{"formula": "YVO2(SeO3)2", "sg": "Aem2", "xc": "r2SCAN meta-GGA", "remark": "signs depend on the cell's orientation", "d32 (SHG) [pm/V]": -18.9, "d31 (SHG) [pm/V]": -6.25, "d33 (SHG) [pm/V]": 0.42}
{"formula": "chalcopyrite MgSnAs2", "sg": "I-42d", "xc": "r2SCAN meta-GGA", "remark": "signs depend on the cell's orientation", "d14 (SHG) [pm/V]": 109}
{"formula": "RbLiCrO4", "sg": "P31c", "xc": "r2SCAN meta-GGA", "remark": "signs depend on the cell's orientation", "d33 (SHG) [pm/V]": 2.72, "d11 (SHG) [pm/V]": 1.10, "d31 (SHG) [pm/V]": -0.94}
{"formula": "Ag2BeSnS4", "sg": "I-4", "xc": "r2SCAN meta-GGA", "remark": "signs depend on the cell's orientation", "d31 (SHG) [pm/V]": 35.1, "d14 (SHG) [pm/V]": 25.2}
{"formula": "InAlSe3", "sg": "Cmc2_1", "xc": "r2SCAN meta-GGA", "remark": "signs depend on the cell's orientation", "d33 (SHG) [pm/V]": 12.2, "d32 (SHG) [pm/V]": 11.3, "d31 (SHG) [pm/V]": 6.20}
{"formula": "Cu3P11", "sg": "Cm", "xc": "r2SCAN meta-GGA", "remark": "signs depend on the cell's orientation", "d12 (SHG) [pm/V]": -48.8, "d32 (SHG) [pm/V]": 32.9, "d33 (SHG) [pm/V]": 27.8, "d11 (SHG) [pm/V]": 23.3, "d13 (SHG) [pm/V]": -10.3, "d31 (SHG) [pm/V]": 2.86}
{"formula": "Y4Zr3O12", "sg": "P1", "xc": "r2SCAN meta-GGA", "remark": "signs depend on the cell's orientation", "d33 (SHG) [pm/V]": -0.68, "d11 (SHG) [pm/V]": -0.55, "d13 (SHG) [pm/V]": -0.52, "d22 (SHG) [pm/V]": -0.43, "d16 (SHG) [pm/V]": -0.41, "d23 (SHG) [pm/V]": 0.35}
{"formula": "Ag2GeS3", "sg": "Cmc2_1", "xc": "r2SCAN meta-GGA", "remark": "signs depend on the cell's orientation", "d31 (SHG) [pm/V]": -29.4, "d32 (SHG) [pm/V]": -29.0, "d33 (SHG) [pm/V]": 25.5}